monoclinic Ga5In3P7Sb in Pm, No. 6 / PET-OMat-S (machine-learned potential) / isotropic shear modulus μ (Hill approximation) 33.83 GPa / Hill-averaged Young's modulus 85.52 GPa / Poisson's ratio (Voigt–Reuss–Hill average) 0.264 / empirically estimated Vickers hardness 5.108 GPa / longitudinal sound velocity vl (polycrystalline) 4.855 km/s / polycrystalline transverse sound velocity 2.749 km/s
hexagonal In2RuZr6 in P-62m, No. 189 / SevenNet-l3i5 (machine-learned potential) / isotropic shear modulus μ (Hill approximation) 12.14 GPa / Hill-averaged Young's modulus 34.88 GPa / elastic constant C11 107.1 GPa / elastic constant C12 94.66 GPa / elastic constant C13 83.03 GPa / elastic constant C33 101.0 GPa
monoclinic Cd3Se2Te2Zn in Cm, No. 8, P1 order with 50% unlike pairs / Stillinger-Weber (force field) / isotropic shear modulus μ (Hill approximation) 25.45 GPa / Hill-averaged Young's modulus 65.63 GPa / maximum phonon frequency at Γ (simulation cell) 291.0 cm-1 / ΔE relative to the C2 configuration 3.430 meV per atom / Poisson's ratio (Voigt–Reuss–Hill average) 0.289 / longitudinal sound velocity vl (polycrystalline) 3.855 km/s
orthorhombic Co3Cu2Ni in Amm2, No. 38 / MACE-MPA-0 (machine-learned potential) / isotropic shear modulus μ (Hill approximation) 85.82 GPa / Hill-averaged Young's modulus 221.0 GPa / Poisson's ratio (Voigt–Reuss–Hill average) 0.287 / longitudinal sound velocity vl (polycrystalline) 5.685 km/s / polycrystalline transverse sound velocity 3.105 km/s / Debye temperature from elastic constants 459.8 K
tetragonal AlLu4Mg3 in P4/mmm, No. 123 / SevenNet-0 (machine-learned potential) / isotropic shear modulus μ (Hill approximation) 14.44 GPa / Hill-averaged Young's modulus 39.37 GPa / elastic constant C11 60.32 GPa / elastic constant C12 43.90 GPa / elastic constant C13 41.95 GPa / elastic constant C33 57.06 GPa
trigonal ScSe3Si in P-31m, No. 162 / PET-OMAD-S+D3(BJ) (machine-learned potential) / isotropic shear modulus μ (Hill approximation) 27.38 GPa / Hill-averaged Young's modulus 67.35 GPa / elastic constant C11 113.6 GPa / elastic constant C12 25.15 GPa / elastic constant C13 15.91 GPa / elastic constant C33 56.20 GPa
triclinic C26H26Br2N2Te3 in P-1, No. 2 / r²SCAN+D3(BJ) / isotropic shear modulus μ (Hill approximation) 4.54 GPa / Hill-averaged Young's modulus 11.91 GPa / Poisson's ratio (Voigt–Reuss–Hill average) 0.311
Zr2Pd7 in C2/m / EAM (force field) / isotropic shear modulus μ (Hill approximation) 38.59 GPa / Hill-averaged Young's modulus 108.0 GPa / Poisson's ratio (Voigt–Reuss–Hill average) 0.400 / longitudinal sound velocity vl (polycrystalline) 4.779 km/s / polycrystalline transverse sound velocity 1.952 km/s / Debye temperature from elastic constants 256.4 K
tetragonal MgPd4Zn3 in P4/mmm, No. 123 / MACE-MPA-0 (machine-learned potential) / isotropic shear modulus μ (Hill approximation) 35.36 GPa / Hill-averaged Young's modulus 96.16 GPa / elastic constant C11 172.6 GPa / elastic constant C12 70.81 GPa / elastic constant C13 109.0 GPa / elastic constant C33 114.9 GPa
FeTi2Ge2 in P4/mbm / SevenNet-0 (machine-learned potential) / isotropic shear modulus μ (Hill approximation) 28.06 GPa / Hill-averaged Young's modulus 77.63 GPa / elastic constant C11 121.1 GPa / elastic constant C12 115.6 GPa / elastic constant C13 91.41 GPa / elastic constant C33 161.0 GPa
Zr4CdC3 in P63/mmc / PET-OMAD-S (machine-learned potential) / isotropic shear modulus μ (Hill approximation) 69.59 GPa / Hill-averaged Young's modulus 176.3 GPa / elastic constant C11 266.4 GPa / elastic constant C12 82.96 GPa / elastic constant C13 65.27 GPa / elastic constant C33 193.2 GPa
cubic trimanganese silicide in Pm-3n, No. 223 / MACE-MPA-0 (machine-learned potential) / isotropic shear modulus μ (Hill approximation) 104.6 GPa / Hill-averaged Young's modulus 257.1 GPa / elastic constant C11 332.0 GPa / elastic constant C12 71.18 GPa / elastic constant C44 90.22 GPa / Poisson's ratio (Voigt–Reuss–Hill average) 0.229
tetragonal Pd2Rh5Zn in I4/mmm, No. 139 / MACE-MPA-0 (machine-learned potential) / isotropic shear modulus μ (Hill approximation) 85.27 GPa / Hill-averaged Young's modulus 223.9 GPa / elastic constant C11 268.1 GPa / elastic constant C12 163.4 GPa / elastic constant C13 164.0 GPa / elastic constant C33 275.9 GPa
In5Ga3As8 in Pm / SevenNet-l3i5 (machine-learned potential) / isotropic shear modulus μ (Hill approximation) 24.15 GPa / Hill-averaged Young's modulus 62.59 GPa / relative energy taking the Pmm2 atomic ordering with 38% unlike-species pairs as zero 4.636 meV per atom / Poisson's ratio (Voigt–Reuss–Hill average) 0.296 / empirically estimated Vickers hardness 3.647 GPa / longitudinal sound velocity vl (polycrystalline) 3.992 km/s
tetragonal Cl4CuGa in I-4, No. 82 / PET-MAD-S 1.6 (machine-learned potential) / isotropic shear modulus μ (Hill approximation) 7.20 GPa / Hill-averaged Young's modulus 17.81 GPa / elastic constant C11 15.81 GPa / elastic constant C12 4.57 GPa / elastic constant C13 12.10 GPa / elastic constant C33 25.11 GPa
hexagonal Au3BaCu2 in P6/mmm, No. 191 / MACE-MPA-0 (machine-learned potential) / isotropic shear modulus μ (Hill approximation) 23.44 GPa / Hill-averaged Young's modulus 63.19 GPa / elastic constant C11 84.86 GPa / elastic constant C12 50.47 GPa / elastic constant C13 62.16 GPa / elastic constant C33 123.5 GPa
rhombohedral Co2Cu5 in R-3m, No. 166 / PET-OMat-S (machine-learned potential) / isotropic shear modulus μ (Hill approximation) 59.56 GPa / Hill-averaged Young's modulus 158.5 GPa / elastic constant C11 265.4 GPa / elastic constant C12 116.8 GPa / elastic constant C13 92.84 GPa / elastic constant C33 270.8 GPa
trigonal Hf2S5Se3Sn2 in P3m1, No. 156 / PET-OMat-S+D3(BJ) (machine-learned potential) / isotropic shear modulus μ (Hill approximation) 23.36 GPa / Hill-averaged Young's modulus 58.71 GPa / elastic constant C11 127.4 GPa / elastic constant C12 36.04 GPa / elastic constant C13 14.68 GPa / elastic constant C33 40.03 GPa
tetragonal As2BiK4SbZn4 in I4mm, No. 107 / PET-MAD-S 1.6 (machine-learned potential) / isotropic shear modulus μ (Hill approximation) 16.64 GPa / Hill-averaged Young's modulus 41.22 GPa / elastic constant C11 54.66 GPa / elastic constant C12 14.83 GPa / elastic constant C13 16.02 GPa / elastic constant C33 36.99 GPa
tetragonal SScY in P4/nmm, No. 129 / PET-MAD-S 1.6 (machine-learned potential) / isotropic shear modulus μ (Hill approximation) 33.01 GPa / Hill-averaged Young's modulus 81.66 GPa / elastic constant C11 115.2 GPa / elastic constant C12 85.86 GPa / elastic constant C13 32.71 GPa / elastic constant C33 40.47 GPa
orthorhombic Al4Cu2Ru in Cmmm, No. 65 / DFT-HSE06 (remark: doubtful: the k-mesh, or the interpolation on it, may be too coarse) / isotropic shear modulus μ (Hill approximation) 88.53 GPa / Hill-averaged Young's modulus 218.7 GPa
orthorhombic lanthanum lutetium oxide in Imma, No. 74 / MACE-MPA-0 (machine-learned potential) / isotropic shear modulus μ (Hill approximation) 63.44 GPa / Hill-averaged Young's modulus 164.5 GPa / Poisson's ratio (Voigt–Reuss–Hill average) 0.296 / longitudinal sound velocity vl (polycrystalline) 5.199 km/s / polycrystalline transverse sound velocity 2.797 km/s / Debye temperature from elastic constants 378.5 K
triclinic C2H7ClN4O4Te in P-1, No. 2 / MACE-MPA-0+D3(BJ) (machine-learned potential) / isotropic shear modulus μ (Hill approximation) 7.01 GPa / Hill-averaged Young's modulus 18.83 GPa / Poisson's ratio (Voigt–Reuss–Hill average) 0.342
BiInO3 in Pnma / DFT-PBEsol / isotropic shear modulus μ (Hill approximation) 56.15 GPa / Hill-averaged Young's modulus 149.5 GPa / Poisson's ratio (Voigt–Reuss–Hill average) 0.331 / longitudinal sound velocity vl (polycrystalline) 4.959 km/s / polycrystalline transverse sound velocity 2.493 km/s
cubic tin ditelluride in Pa-3, No. 205 / DFT-r2SCAN / isotropic shear modulus μ (Hill approximation) 4.07 GPa / Hill-averaged Young's modulus 11.71 GPa / elastic constant C11 38.72 GPa / elastic constant C12 28.91 GPa / elastic constant C44 3.59 GPa / Poisson's ratio (Voigt–Reuss–Hill average) 0.439
Ag10Au2In3Sn in Pmmm / MACE-MPA-0 (machine-learned potential) / isotropic shear modulus μ (Hill approximation) 17.43 GPa / Hill-averaged Young's modulus 48.52 GPa / Poisson's ratio (Voigt–Reuss–Hill average) 0.392 / longitudinal sound velocity vl (polycrystalline) 3.052 km/s / polycrystalline transverse sound velocity 1.288 km/s / Debye temperature from elastic constants 162.1 K
CoNi3Pd2 in P3m1 / MACE-MPA-0 (machine-learned potential) / isotropic shear modulus μ (Hill approximation) 72.71 GPa / Hill-averaged Young's modulus 192.8 GPa / elastic constant C11 311.8 GPa / elastic constant C12 142.6 GPa / elastic constant C13 112.6 GPa / elastic constant C33 304.7 GPa
orthorhombic BaHg4Sr2 in Immm, No. 71 / PET-OMat-S (machine-learned potential) / isotropic shear modulus μ (Hill approximation) 8.25 GPa / Hill-averaged Young's modulus 22.23 GPa / Poisson's ratio (Voigt–Reuss–Hill average) 0.347 / longitudinal sound velocity vl (polycrystalline) 2.146 km/s / polycrystalline transverse sound velocity 1.040 km/s / Debye temperature from elastic constants 106.7 K
orthorhombic AsCu3S4 in Pmc2_1, No. 26 / PET-OMAD-S (machine-learned potential) / isotropic shear modulus μ (Hill approximation) 19.17 GPa / Hill-averaged Young's modulus 52.74 GPa / maximum phonon frequency at Γ (simulation cell) 347.8 cm-1 / ΔE relative to the Pmn21 configuration 54.30 meV per atom / Poisson's ratio (Voigt–Reuss–Hill average) 0.376 / longitudinal sound velocity vl (polycrystalline) 4.578 km/s; vs experiment: AsCu3S4 (phase not stated): shear modulus = 47.5 GPa (298 K, ultrasound), Young's modulus = 132 GPa (298 K), longitudinal speed of sound = 5.5 km/s (298 K, ultrasound)
cubic Cr7Ge in Pm-3, No. 200 / PET-OMat-S (machine-learned potential) / isotropic shear modulus μ (Hill approximation) 102.2 GPa / Hill-averaged Young's modulus 265.3 GPa / elastic constant C11 386.8 GPa / elastic constant C12 134.7 GPa / elastic constant C44 88.80 GPa / Poisson's ratio (Voigt–Reuss–Hill average) 0.298
WMn2Ni in P4/mmm / MACE-MPA-0 (machine-learned potential) / isotropic shear modulus μ (Hill approximation) 95.39 GPa / Hill-averaged Young's modulus 246.2 GPa / elastic constant C11 277.6 GPa / elastic constant C12 146.1 GPa / elastic constant C13 163.2 GPa / elastic constant C33 262.6 GPa
Cd4HgS3Te2 in Cm / Stillinger-Weber (force field) / isotropic shear modulus μ (Hill approximation) 27.62 GPa / Hill-averaged Young's modulus 70.46 GPa / Poisson's ratio (Voigt–Reuss–Hill average) 0.276 / longitudinal sound velocity vl (polycrystalline) 3.884 km/s / polycrystalline transverse sound velocity 2.162 km/s / Debye temperature from elastic constants 235.6 K